First-principles data

(001)-oriented Mg4Ni3 surface (space group #12), film thickness 5.3 Å
functional: r²SCAN
average nearest-neighbor distance ⟨d_NN⟩: 2.434 Å
film thickness (nucleus to nucleus): 3.400 Å
minimum atomic pair distance r_min: 2.237 Å

(001)-oriented face-centered cubic Pd surface, film thickness 5.9 Å
functional: r²SCAN
average nearest-neighbor distance ⟨d_NN⟩: 2.742 Å
film thickness (nucleus to nucleus): 3.846 Å
minimum atomic pair distance r_min: 2.742 Å

LaMnSi2 (space group Cmcm), (001) surface, 8.0 Å film
functional: PBEsol
average nearest-neighbor distance ⟨d_NN⟩: 2.513 Å
film thickness (nucleus to nucleus): 6.230 Å
minimum atomic pair distance r_min: 2.305 Å

3R-MoSe2, 2D slab, 2-layer
functional: rev-vdW-DF2
average nearest-neighbor distance ⟨d_NN⟩: 2.538 Å
out-of-plane distance between the outermost atoms: 9.855 Å
mean interlayer spacing ⟨d⟩: 6.503 Å

CaTiO2Te (space group P3m1), (11-20) surface, 3.7 Å film
functional: PBE
average nearest-neighbor distance ⟨d_NN⟩: 2.085 Å
film thickness (nucleus to nucleus): 3.280 Å
minimum atomic pair distance r_min: 1.867 Å

TiPd2Te4Se2 (space group #156), 2D slab, 1 monolayer
functional: PBE+D3(BJ)
average nearest-neighbor distance ⟨d_NN⟩: 2.653 Å
out-of-plane distance between the outermost atoms: 13.70 Å
cell parameter a: 3.845 Å

(111)-oriented NiCu2 surface (space group #225), film thickness 12.7 Å
functional: PBE
average nearest-neighbor distance ⟨d_NN⟩: 2.348 Å
film thickness (nucleus to nucleus): 10.47 Å
minimum atomic pair distance r_min: 2.281 Å

TaW6 (space group Fmmm), (010) surface, 11.2 Å film
functional: r²SCAN
average nearest-neighbor distance ⟨d_NN⟩: 2.709 Å
film thickness (nucleus to nucleus): 9.231 Å
minimum atomic pair distance r_min: 2.673 Å